Calculated properties

Crystal & System & Theory & Energy of the next electron configuration found above the lowest at 0.7 Å separation [eV] & Energy of the next electron configuration found above the lowest at 0.8 Å separation [eV] & Energy of the next electron configuration found above the lowest at 0.9 Å separation [eV] & Energy of the next electron configuration found above the lowest at 1 Å separation [eV] & Energy of the next electron configuration found above the lowest at 1.1 Å separation [eV] & Energy of the next electron configuration found above the lowest at 1.2 Å separation [eV] \\
\hline
sodium–silicon neutral-atom pair in isolation & in the lowest electronic state located & scalar-relativistic r2SCAN & 0.20 & 0.12 & 0.20 & 0.17 & 0.11 & 0.07 \\